formula	space group	case	method	remark	result
the intermediate in the aqueous cleavage of the Hf-N bond of Hf(OH)3-NHHf(OH)3 (a cluster model of the oxidised surface of a nitride of Hf) by HCl	-	3 further explicit waters, etchant at 1 mol/L, its parts already together, a path on which the metal first binds the new group; at this point: with the bond whole and a new group other than water on the metal	B3LYP-D4/C-PCM	-	Hf–N_LG distance (LG: leaving group) 2.254 Å; length of the new Hf-Cl bond 2.564 Å; angle between the newly bound group and the leaving group at the reaction center 170 degrees
a-TiO$_{2}$ with an OH site density of 4.1 sites/nm²	-	reaction [C4H9S]* + MoO2Cl2 → Cl* + [C4H9S]MoO2Cl at a full inhibitor layer of butanethiol (bound by BuSH + OH* → C4H9S* + H2O; 2.7 per nm²), in-plane cell area 1.46 nm², pressure of the gas 10 Pa	transition-state theory on r²SCAN+rVV10	not checked against measurements; in the adsorbed product the ligand only bridges to the surface; one patch of a glass that a learned potential made; with estimated vibrations	E$_{a}$,des of the gaseous product at 400 °C (Arrhenius) 1.43 eV; log10 of the product desorption prefactor in s⁻¹ (400 °C) 19.5; common logarithm of k$_{des}$ in s⁻¹ for the volatile product at 400 °C 8.8
layer of adsorbed CN on the Si-terminated IrSi(011) slab (axes labelled so that b < a < c)	-	1.57 nm² of surface per periodic cell	r²SCAN+rVV10//rev-vdW-DF2	not checked against measurements; the surface itself rearranges	adlayer energy of formation normalized per adsorbate, 7.6 adsorbates per nm², reference gases CH$_{4}$, NH$_{3}$ and H$_{2}$ 2.71 eV; adlayer energy of formation normalized per adsorbate, 8.3 adsorbates per nm², reference gases CH$_{4}$, NH$_{3}$ and H$_{2}$ 2.81 eV; adlayer energy of formation normalized per adsorbate, 11.4 adsorbates per nm², reference gases CH$_{4}$, NH$_{3}$ and H$_{2}$ 3.26 eV
gaseous TeEt2	-	name: diethyltellurium	ωB97M-V//ωB97X-D3(BJ)	-	Te(5p) character of the hole left by vertical ionisation 94 %; rms radius of the hole orbital for vertical ionization 1.7 Å
rhombohedral antimony telluride	R-3m	Sb-site Ta	DD-RSH-CAM	a further charge may be stable; this method missed its lab check	lowest thermodynamically stable charge state 0.00 e
amorphous InZnO_x (In/Zn = 1/5)	-	O atom (bonded to 5 Zn; to 1 In and 3 Zn without the defect; 2.54 Å from the defect) at interstitial H (charge -1; as H on metal; nearest metals Zn at 1.7 Å, Zn at 1.9 Å, In at 2.5 Å, Zn at 2.6 Å and Zn at 2.7 Å)	r2SCAN meta-GGA	such values missed their lab check; a learned potential made the glass; usually not the lowest form at this charge; the sign means little, as η is near 1	¹⁷O NMR quadrupolar coupling parameter C_Q -1.08 MHz; η (EFG) 0.98
gas-phase dissociation Si(O)HMe → Si(O)Me + H	-	-	r²SCAN-D4//ωB97X-D3(BJ)	not checked against measurements	D_0 3.40 eV
w-aluminum nitride	-	N-site C, charge state q = 0, spin S = 1/2, defect density 1×10²⁰ cm⁻³	HSE06 (partly with r²SCAN force constants) + T-matrix and Boltzmann transport	the same calculation in r2SCAN missed its lab check; leaves out scattering by the defect's spin or reorientation; from a small supercell, whose images affect the defect strongly	mean phonon-defect scattering rate at 2 THz (mass perturbation only) 0.00061 ns⁻¹; mean phonon-defect scattering rate at 3 THz (mass perturbation only) 0.0030 ns⁻¹; mean phonon-defect scattering rate at 4 THz (mass perturbation only) 0.0095 ns⁻¹; mean phonon-defect scattering rate at 6 THz (mass perturbation only) 0.052 ns⁻¹; mean phonon-defect scattering rate at 8 THz (mass perturbation only) 0.25 ns⁻¹; mean phonon-defect scattering rate at 12 THz (mass perturbation only) 0.16 ns⁻¹
a-SiO$_{2}$ with an OH site density of 4.1 sites/nm²	-	MoCl5 adsorbed on a full inhibitor layer of methanesulfonic acid (bound by MeSO3H + OH* → CH3SO3* + H2O; 3.4 per nm²), in-plane cell area 1.45 nm², pressure of the gas 10 Pa	transition-state theory on HSE06-D3(BJ)//r²SCAN+rVV10	not checked against measurements; one patch of a glass that a learned potential made; the slab has a lower form; with estimated vibrations	lg θ$_{eq}$ for molecular adsorption at 400 °C, with no reactions considered -7.9
2H-tungsten diselenide	-	W-site Ge	r²SCAN+rVV10	-	Bader charge on Ge for defect charge state q = +1 0.93 e; Bader charge on Ge for defect charge state q = -1 0.78 e; Bader charge on Ge for defect charge state q = -2 0.95 e
3C-SiC	F-43m	Cu on C's site, charge +3, Cu relaxed off the site, like an interstitial beside a vacancy, no free-carrier scattering	r²SCAN + T-matrix and Boltzmann transport	this method missed its lab check on dopants that give free carriers; the defect's scattering is probably a little low; may not be converged in the phonon mesh; rough, as it's largely extrapolated to long waves	phononic thermal conductivity at 300 K with 1 × 10²¹ defects per cubic centimetre 66.8 W m⁻¹ K⁻¹
Mo$_{3}$Al	Pm-3n	Al-site Ni	DFT (PBEsol)	not checked against measurements	E$_{f}$ − E$_{f}$,min for Ni sites, Mo-rich limit bounded by zero native defect formation energy 0.00 eV; E$_{f}$ − E$_{f}$,min for Ni sites, Al-rich limit bounded by zero native defect formation energy 0.84 eV; defect formation energy relative to the lowest-energy Ni site, with chemical potentials halfway between their extremes 0.00 eV
Ce-doped β-Ga$_{2}$O$_{3}$ (C2/m, 4.17% of Ga sites substituted, 1.6×10²¹ cm⁻³)	-	neutral impurity under periodic boundary conditions, site surrounded by 6 O, site-symmetry group m (C$_{s}$), cell held at the undoped r2SCAN lattice, without spin-orbit coupling	HSE06 on r²SCAN geometries	this method missed its lab check; other states lie between the host-like edges	calculated energy gap change due to doping, between the band edges of host character 0.169 eV
oxygen vacancy near the a-Al$_{2}$O$_{3}$/β-Ga$_{2}$O$_{3}$(-201) interface	-	interface 2, depth 3.4 Å into a-Al$_{2}$O$_{3}$, 3 aluminum neighbors	HISS	one site in one model; a nearby site is lower; a lower state of another sort isn't counted; a lower structure may be missing; the same calculation in HSE06 missed its lab check	E(+2/0) − E$_{V}$(β-Ga$_{2}$O$_{3}$) 5.08 eV
Si0.5Ge0.5(100)-(2×1), with one H on each dimer atom	-	full inhibitor layer of aniline (bound by aniline → C6H6N* + H*, opening a bond of the surface), 1.22 nm² cell, 3.3 molecules per nm²	rev-vdW-DF2//r²SCAN+rVV10	r2SCAN+rVV10 missed its lab check on layers' densities and losses; this layer may not form	total reaction energy of the layer divided by its number of molecules -0.42 eV; ΔE$_{rxn}$ for re-adsorbing the most weakly bound molecule -0.28 eV
Ir(C$_{2}$H$_{4}$)* → Ir* + C$_{2}$H$_{4}$* step on aluminum/iridium-terminated IrAl(110)	-	-	harmonic transition-state theory on r²SCAN+rVV10//rev-vdW-DF2	the same calculation in rev-vdW-DF2 missed its lab check on barriers; no saddle was found on the path	log10 k$_{fwd}$ (s⁻¹) at 200 °C 0.7; log10 k$_{fwd}$ (s⁻¹) at 300 °C 2.9; log10 k$_{fwd}$ (s⁻¹) at 400 °C 4.4; log10(k$_{rev}$/s⁻¹) at 300 °C, per site at unit coverages 7.1